formula, symmetry, system, functional, remark, result, experimental value
AgCl (100) surface, No. 136, thickness t = 7.1 Å, PBEsol, -, EA 4.51 eV, AgCl (Fm-3m): electron affinity 3 eV
SrPt3P, No. 12, "neutral Sr vacancy defect, 30-atom supercell, elemental reference states", PBEsol, -, energy of formation 4.00 eV, -
Pd2SnTe3Se3, Cm, "neutral Se vacancy (next to 2 Pd and 1 Sn), 27-atom cell, from the pure elements", PBEsol, -, energy of formation 1.15 eV, -
Nb2Mo2O11, R-3m, "V substituting for Mo, 1 in 4", HSE06+D3(BJ), doubtful: it includes the strain energy of another functional's geometry, ΔE_sub 1.57 eV, -
In2Al2GaP4As, Imm2, -, PET-OMAD-S (machine-learned potential), -, longitudinal wave speed cL in a polycrystal 5.390 km s⁻¹; vt (polycrystal) 2.939 km s⁻¹; Debye temperature from elastic constants 344.8 K, -
Ni3In (100) surface, No. 139, thickness t = 3.8 Å, PBEsol+SOC, -, specific surface energy 1.75 J/m², -
Zr4N3 (100) surface, No. 139, thickness t = 6.8 Å, PBEsol, -, DOS within ~0.2 eV of EF 0.532 states/eV per atom, -
CrRu5Al4 (110) surface, No. 123, thickness t = 8.4 Å, PET-OMat-S (machine-learned potential), -, specific surface energy 2.24 J/m², -